Calculated properties

formula, space group, expt., functional, result
ScRbCs2F6, Fm-3m, -, DFT (r2SCAN), mass per unit volume 4.12 g cm⁻³; cohesive energy 4.71 eV per atom
SrBaSiO4, P2_1/m, -, DFT (r2SCAN), mass per unit volume 4.72 g cm⁻³; decomposition energy (negative if stable) 67 meV atom⁻¹; cohesive energy 6.07 eV per atom
ZrHfC, C2/m, -, DFT (r2SCAN), mass per unit volume 9.27 g cm⁻³; decomposition energy (negative if stable) 41 meV atom⁻¹; cohesive energy 7.28 eV per atom; total density of states (TDOS) at E_F 0.58 per eV per atom
SnCo4S8, F-43m, -, DFT (r2SCAN), mass per unit volume 4.39 g cm⁻³; decomposition energy (negative if stable) 48 meV atom⁻¹; cohesive energy 3.99 eV per atom
Sr3SbBO3, P6_3/mmc, -, DFT (r2SCAN), mass per unit volume 4.35 g cm⁻³; decomposition energy (negative if stable) -56 meV atom⁻¹; cohesive energy 5.42 eV per atom
Zn8Te7S, F-43m, -, r2SCAN+rVV10, mass per unit volume 5.58 g cm⁻³; decomposition energy (negative if stable) 30 meV atom⁻¹; cohesive energy 2.69 eV per atom
Na2Cs2B10O17, C2/c, -, r2SCAN+rVV10, mass per unit volume 3.10 g cm⁻³; decomposition energy (negative if stable) -6 meV atom⁻¹; cohesive energy 6.32 eV per atom
InFe29O40, I-4, -, r2SCAN+U, mass per unit volume 5.18 g cm⁻³; decomposition energy (negative if stable) 6 meV atom⁻¹
WAgO4, P-1, -, r2SCAN+U, mass per unit volume 7.69 g cm⁻³; decomposition energy (negative if stable) 23 meV atom⁻¹
Mn3Fe13, Amm2, -, DFT (r2SCAN), mass per unit volume 7.65 g cm⁻³; decomposition energy (negative if stable) 76 meV atom⁻¹; cohesive energy 4.32 eV per atom; total density of states (TDOS) at E_F 0.73 per eV per atom
BaTi5O11 (barium pentatitanate), P2_1/c, "density 4.58 g/cm³ (monoclinic, X-ray density, X-ray diffraction)", r2SCAN+U, mass per unit volume 4.53 g cm⁻³; decomposition energy (negative if stable) 1 meV atom⁻¹
Mn2Ni, Pnma, -, DFT (r2SCAN), mass per unit volume 7.21 g cm⁻³; decomposition energy (negative if stable) 42 meV atom⁻¹; cohesive energy 3.86 eV per atom; total density of states (TDOS) at E_F 0.38 per eV per atom
Hf2ZnC, Cmcm, -, DFT (r2SCAN), mass per unit volume 11.53 g cm⁻³; decomposition energy (negative if stable) 16 meV atom⁻¹; cohesive energy 6.14 eV per atom; total density of states (TDOS) at E_F 0.36 per eV per atom
VHg2O4, P2_1/c, -, r2SCAN+U, mass per unit volume 7.83 g cm⁻³; decomposition energy (negative if stable) -18 meV atom⁻¹
LuThSe2, R-3m, -, DFT (r2SCAN), mass per unit volume 9.68 g cm⁻³; decomposition energy (negative if stable) 13 meV atom⁻¹; cohesive energy 5.59 eV per atom; total density of states (TDOS) at E_F 0.55 per eV per atom
MgAgSb, F-43m, -, DFT (r2SCAN), mass per unit volume 6.12 g cm⁻³; decomposition energy (negative if stable) 20 meV atom⁻¹; cohesive energy 2.64 eV per atom; total density of states (TDOS) at E_F 0.13 per eV per atom